| crystal | system | method | remark | result |
|---|---|---|---|---|
| amorphous In-Ga-Zn-O (In:Ga:Zn = 1:3:2) | O atom (neighbours Zn at 1.90 Å (which has 4 O), Ga at 1.91 Å (5 O), In at 2.16 Å (5 O); 2.44 Å from the defect) at interstitial H (charge -1; as H on metal; nearest metals In at 1.9 Å, Ga at 1.9 Å, Zn at 2.0 Å, Ga at 3.1 Å and Ga at 3.3 Å) | r²SCAN | such values missed their lab check; a learned potential made the glass; usually not the lowest form at this charge | quadrupole coupling C_Q of ¹⁷O 4.11 MHz; field-gradient asymmetry η 0.32 |
| amorphous In-Ga oxide (In:Ga = 1:5) | O atom (bonded to 3 Ga; 2.75 Å from the defect) (the lower in coupling of 2 such) at an O vacancy with one H 3.2 Å away (charge -1; as H on metal; the missing O was bonded to 3 Ga; the metals nearest to the vacant site are Ga at 1.6 Å, In at 1.8 Å, Ga at 2.1 Å, Ga at 3.1 Å and Ga at 3.4 Å) | HSE06 on r2SCAN geometries | such values missed their lab check; a learned potential made the glass; metals trap two of the electrons, and in HSE06 such forms are almost never as stable as charge +1 | quadrupole coupling C_Q of ¹⁷O 4.96 MHz |